Simulation summary

1. amorphous-phase InGaZnO₄, Ga atom (neighbours O at 1.84, 1.88, 2.01 and 2.02 Å; H at 1.67 Å; nearest metal Zn at 3.11 Å; 1.67 Å from the defect) at an O vacancy holding one H (charge -1; as H on metal; the missing O was bonded to 1 In, 1 Ga and 2 Zn; nearest metals Ga at 1.7 Å, Zn at 2.0 Å, Zn at 2.4 Å, In at 3.1 Å and Ga at 3.2 Å): LAK on r2SCAN geometries (remark: such values missed their lab check; a learned potential made the glass; it may ionize in a larger cell; metals trap two of the electrons, and in HSE06 such forms are almost never as stable as charge +1) C_Q(⁷¹Ga) 22.7 MHz, EFG asymmetry parameter η 0.40